Simulation summary

According to r²SCAN+rVV10, a Pnma Co$_{2}$Si(100)/R-3c TeO$_{3}$(01-12) stack (remark: this method failed a lab check: work of separation) has a work of separation of 4.48 J m⁻².

According to r²SCAN+rVV10, a R-3c LaCuO$_{3}$(01-12)/C2/m CuAl(10-1) stack has a work of separation of 6.20 J m⁻², a shortest film–substrate distance of 1.70 Å and a contact potential difference V$_{CPD}$ of 2.05 eV.

According to r²SCAN+rVV10, Fm-3m NbN(100) on R3m InGaZnO4(11-20) (remark: this method failed a lab check: work of separation) has a work of separation of 2.07 J m⁻².

According to r²SCAN+rVV10, a R32 Ni$_{3}$Se$_{2}$(01-12)/R-3c GaF$_{3}$(10-14) stack (remark: this method failed a lab check: work of separation) has a work of separation of 0.66 J m⁻².

According to r²SCAN+rVV10, a Fd-3m LaRh$_{2}$(110)/F-43m CdSe(110) stack (remark: this method failed a lab check: work of separation) has a work of separation of 1.96 J m⁻².

At the r²SCAN+rVV10 level, a P-4m2 CdZnTe$_{2}$(100) [zincblende (110)]/Pm-3m SrTiO$_{3}$(110) stack shows a work of separation of 0.42 J m⁻², a shortest film–substrate distance of 1.92 Å and an interfacial dipole shift of 0.63 eV.

According to r²SCAN+rVV10, a P4$_{2}$/nmc ZrO$_{2}$(001)/I4mm Pb$_{2}$ZrTiO$_{6}$(110) [perovskite (100)] stack has a work of separation of 1.64 J m⁻², a shortest film–substrate distance of 1.91 Å and an interfacial dipole shift of 1.11 eV.

At the r²SCAN+rVV10 level, a Pnma PbBr$_{2}$(001)/C2/m GaTe(20-1) stack shows a work of separation of 0.20 J m⁻², a shortest film–substrate distance of 3.57 Å and an interfacial dipole shift of 0.06 eV.

At the r²SCAN+rVV10 level, a Pnma Pd$_{3}$B(010)/P4$_{2}$/mnm TiO$_{2}$(110) stack (remark: this method failed a lab check: work of separation) shows a work of separation of 1.00 J m⁻².

According to r²SCAN+rVV10, a R-3m GeSb$_{2}$Te$_{4}$(0001)/Fd-3m La$_{2}$Zr$_{2}$O$_{7}$(110) stack has a work of separation of 0.26 J m⁻², a shortest film–substrate distance of 3.22 Å and an interfacial dipole shift of 0.01 eV.

According to r²SCAN+rVV10, a P-42$_{1}$m BaSe$_{3}$(100)/P6$_{3}$mc CdS(0001)A stack has a work of separation of 0.83 J m⁻², a shortest film–substrate distance of 2.66 Å and an interfacial dipole shift of -0.57 eV.

According to r²SCAN+rVV10, RuAl(110)/CuAl2-structured W$_{2}$B(101) has a work of separation of 4.80 J m⁻², a work of adhesion (capped at twice the metal surface energy) of 4.80 J m⁻², a Young's contact angle of 39 degrees and an interfacial distance of 2.02 Å.